crystal; symmetry; system; theory; result
CsCl-type MnZn (110); -; MnZn-terminated, with MnZn beneath; r²SCAN; surface energy 1.5 J/m²
MgGa2SiAs4 (110); I-42m, tetragonal; MgSiAs2-terminated, with As beneath and, on the other side, As-terminated, with 2 Ga beneath; r²SCAN; "mean surface energy 0.71 J/m²; empty surface states below conduction bottom 0.50 eV; mean tensile surface stress averaged over directions 0.7 N/m"